Simulation summary

According to RPBE on r2SCAN geometries, Zr on Ni's site in NiAl in Pm-3m (remark: not checked against measurements) has a solution energy (against bulk Zr and bulk Ni) of 2.64 eV.

According to r2SCAN-D4//ωB97X-D3(BJ), dissociative electron ionisation of isolated ZrCl3(OCH2CF3) (products: ZrCl3, rearranged OCH2CF3⁺, 2 e⁻) (remark: not checked against measurements) has a thermochemical threshold energy at 0 K of 12.78 eV.

According to ωB97X-D3(BJ), gaseous SF2Cl (name: chlorodifluorosulfur) has a harmonic wavenumber (mode 1 of 6 in ascending order) of 184 cm-1, a harmonic wavenumber (mode 2 of 6 in ascending order) of 266 cm-1, a harmonic wavenumber (mode 3 of 6 in ascending order) of 380 cm-1, a harmonic wavenumber (mode 4 of 6 in ascending order) of 433 cm-1, a harmonic wavenumber (mode 5 of 6 in ascending order) of 654 cm-1 and a harmonic wavenumber (mode 6 of 6 in ascending order) of 854 cm-1.

According to harmonic transition-state theory on optB88-vdW//rev-vdW-DF2, CHCHCHC* + O* -> CCHCHC* + OH* on Mo (110) (remark: the same calculation in rev-vdW-DF2 missed its lab check on barriers) has a log10 of the forward rate constant in s⁻¹ (200 °C, per site at unit coverages) of -0.7, a log10 of the forward rate constant in s⁻¹ (300 °C, per site at unit coverages) of 1.7, a log10 of the forward rate constant in s⁻¹ (400 °C, per site at unit coverages) of 3.4 and a log10 of the backward rate constant in s⁻¹ (300 °C, per site at unit coverages) of 8.7.

According to B3LYP-D4/C-PCM, the first intermediate in the aqueous cleavage of the Si-O bond of SiF3-OB(OH)3⁻ (a cluster model of borosilicate glass) by H3PO4 (3 further explicit waters, etchant at 1 mol/L, associative path; at this point: adduct) has a Si-O distance (bond to the leaving group) of 1.621 Å.

According to transition-state theory on HSE06-D3(BJ)//r2SCAN+rVV10, the reaction O-H* + Ru(tmm)(CO)3 → O-Ru(CO)3(tmm·H)* (Ru(tmm)(CO)3 = tricarbonyl(trimethylenemethane)ruthenium) at a full inhibitor layer of HCOOH (bound by HCOOH + OH* → CHO2* + H2O; 4.1 per nm²), less one molecule per cell, on OH-terminated amorphous SiO2 (4.1 OH nm⁻²) (surface cell area 1.45 nm², p = 10 Pa) (remark: not checked against measurements; one patch of a glass that a learned potential made; the product can fall back, so it assumes a further step that takes 1 s; the slab has a lower form; with estimated vibrations) has a log10 of the net rate per site in s⁻¹, ignoring competing reactions (150 °C) of -16.1, a log10 of the net rate per site in s⁻¹, ignoring competing reactions (250 °C) of -15.8 and a log10 of the net rate per site in s⁻¹, ignoring competing reactions (350 °C) of -15.6.

At the r2SCAN on HSE06 geometries level, a Ti interstitial (Ti_{i}) in 4H-silicon carbide (4H stacking, Q = +1 e, electron spin 3/2, defect symmetry ≈ C_3v) shows a net spin on all the C atoms of 0.76 electrons, a net spin on all the Si atoms of 0.75 electrons and a net spin on all the Ti atoms of 1.48 electrons.

At the scalar-relativistic r2SCAN level, the N + Sn system (two neutral atoms in free space) (lowest state found, φ defined by V(r) = (Z_1Z_2e²/4πε_0r)φ(r)) (remark: not checked against measurements) shows a screening function (1 Å apart) of 0.0115, a screening function (1.1 Å apart) of 0.00774, a screening function (1.2 Å apart) of 0.00492, a screening function (1.3 Å apart) of 0.00284, a screening function (1.4 Å apart) of 0.00135 and a screening function (1.5 Å apart) of 0.000324.

At the HSE06 hybrid DFT level, Zn on Al's site in alpha-Al2O3 in R-3c (charge +1, spin 1, about C3 symmetry) shows a net spin on all the Al atoms of -0.03 electrons, a net spin on all the O atoms of 1.86 electrons and a net spin on all the Zn atoms of 0.17 electrons.

At the DFT-LDA level, o-ZrO2 (Pca2₁, polar) (ε_biax = +3%, (111) film, monodomain, axes: 1 long, 3 along P (P = 0 in fluorite)) (remark: not checked against measurements) shows an elastic constant C44 of 75 GPa, an elastic constant C55 of 57 GPa and an elastic constant C66 of 97 GPa.

According to r2SCAN meta-GGA, a Ga atom (bonded to 4 O; 3.05 Å from the defect) at interstitial H (charge -1; as H on metal; nearest metals Ga at 1.7 Å, In at 1.9 Å, Zn at 2.2 Å, Ga at 3.0 Å and In at 3.4 Å) in amorphous mixed oxide of indium, gallium and zinc in the atomic proportions 3:1:2 (remark: such values missed their lab check; a learned potential made the glass; the structure isn't a minimum in HSE06; usually not the lowest form at this charge) has a quadrupole coupling C_Q of ⁷¹Ga of 17.7 MHz and a field-gradient asymmetry η of 0.73.

At the RPBE on rescaled r2SCAN geometries level, a free-standing 0.42 nm thick (110) film of IrAl in Pm-3m, cubic (2-layer slab at 300 K, current in the [1-10] direction) (remark: not checked against measurements) shows a ballistic conductance per width (Fermi level shifted by -0.2 eV) of 7.03 G₀/nm, a ballistic conductance per width (Fermi level shifted by -0.1 eV) of 7.48 G₀/nm, a ballistic conductance per width (Fermi level shifted by +0.1 eV) of 7.33 G₀/nm and a ballistic conductance per width (Fermi level shifted by +0.2 eV) of 6.77 G₀/nm.

At the r2SCAN+rVV10 level, P21/c ZrO2 with 6.25% of the cations replaced by C (zero pressure, one Zr30C2O64 SQS) (remark: not checked against measurements) shows a Hill bulk modulus of 198 GPa and a Hill shear modulus of 87 GPa.

At the HISS level, an Au interstitial (Au_{i}) in monoclinic hafnium oxide in P2_1/c, monoclinic (M_tot = 0 μ_B at q = +1, M_tot = 1 μ_B at q = 0) (remark: one charge is never the lowest (negative U); from an extrapolated curve; such barriers missed their lab check, and real ones can be far lower) shows a classical capture barrier from the configuration-coordinate curves (electron capture at charge +1) of 0.04 eV.

At the HSE06 hybrid DFT level, substitutional Ge on the Sn site in a freestanding puckered SnS monolayer (remark: not checked against measurements) shows a formation energy when neutral (from diamond-structure Ge and α-Sn) of 0.41 eV.

According to r2SCAN meta-GGA, a H interstitial (H_{i}) in cubic yttrium oxide (q = +1) (remark: such values missed their lab check) has an initial-state O 1s binding-energy shift from the perfect crystal (one atom 3.7 Å from the defect's centre) of 0.41 eV, an initial-state O 1s binding-energy shift from the perfect crystal (one atom 3.9 Å from the defect's centre) of 0.37 eV and an initial-state O 1s binding-energy shift from the perfect crystal (one atom 4.1 Å from the defect's centre) of 0.39 eV.

At the HISS level, holes self-trapped as a peroxide in the +2 charge state in amorphous indium gallium oxide (In:Ga atomic ratio 1:5) (on atoms within a few Å of an O site at the top of the valence band, originally bonded to Ga at 1.77 Å, Ga at 1.81 Å, Fermi level at the conduction band minimum, against the perfect film) (remark: a learned potential made the glass; not checked against measurements, and a related check on crystals missed; one site in one model) shows a formation energy (charge +2) of 4.91 eV.

According to r2SCAN-D4//ωB97X-D3(BJ), Cl atom elimination from HfH2Cl2 upon gas-phase electron capture to leave the HfH2Cl⁻ anion (remark: not checked against measurements) has a thermochemical threshold energy at 0 K of 4.75 eV.

At the CCSD(T)//ωB97X-D3(BJ) level, the gas-phase dissociative electron attachment e⁻ + B(allyl)Me2 → B(allyl)Me⁻ + CH3 (remark: not checked against measurements) shows a thermochemical threshold energy at 0 K of 2.54 eV.

According to r2SCAN meta-GGA, a P interstitial (P_{i}) in Ir (iridium) in Fm-3m, cubic has a relaxation volume (216-site supercell) of 19.5 Å³, a distance from the defect atom to the nearest Ir atom of 2.18 Å and a Bader charge of the P defect atom of 0.81 e.

According to HSE06 hybrid DFT, a N-on-Si antisite defect (NSi) in β-silicon nitride in P6_3/m, hexagonal (charge -2, spin 1/2, about C1 symmetry, nucleus: N with 2 N at 1.42 to 1.43 Å, part of the defect and with the most spin) has a net p spin on the atom (in its PAW sphere) of 0.479 electrons.

At the r2SCAN on r2SCAN+rVV10 geometries level, the reaction Al-N + H2O → Al-OH + H-N of one molecule with one Al-N bond in AlN in the amorphous state (one typical site with d(Al–N) = 1.83 Å, CN(attacked Al) = 4 N, CN(leaving N) = 4 Al, ∠Al–N–Al = 104°, 108° and 114° to this bond) (remark: the same calculation in r2SCAN+rVV10 missed its lab check on reaction energies; a learned potential made the glass; other bonds change too; the search is unsure in glasses with a metal; the molecule falls apart with no barrier; the attacked bond doesn't fully break) shows a reaction energy (from the free gas and the empty glass, negative if favourable) of 2.11 eV.

According to optB88-vdW//r2SCAN+rVV10, the reaction Mo(NMe2)4 → Mo(NMe2)3* + NMe2* (Mo(NMe2)4 = tetrakis(dimethylamido)molybdenum) at a full inhibitor layer of butanethiol (bound by BuSH → C4H9* + S* + ½ H2; 2.7 per nm²), less one molecule per cell, on clean W(110) (in-plane cell area 1.48 nm²) (remark: not checked against measurements; the inhibitors move aside, over an unknown barrier) has a reaction energy (from the separated reactants to the adsorbed products) of -2.24 eV.

At the ωB97X-D3(BJ) level, gaseous RuF(CO)4⁺ (singlet, cation of: tetracarbonylfluororuthenium) shows a zero-point energy of 0.996 eV.